{"formula": "VNbO4", "sg": "P2/c", "xc": "DFT (PBEsol)", "near-Fermi-level density of states (DOS, window half-width ≈ 0.4 eV) [states/eV per atom]": 0.478, "spin polarization P close to the Fermi level [%]": 94.68, "maximum atom-resolved spin moment [Bohr magnetons]": 1.435}
{"formula": "Fe3CoP4", "sg": "Pm", "xc": "DFT (PBEsol)", "unit-cell edge length a [Å]": 5.023, "unit cell dimension b [Å]": 3.109, "c lattice constant [Å]": 5.618}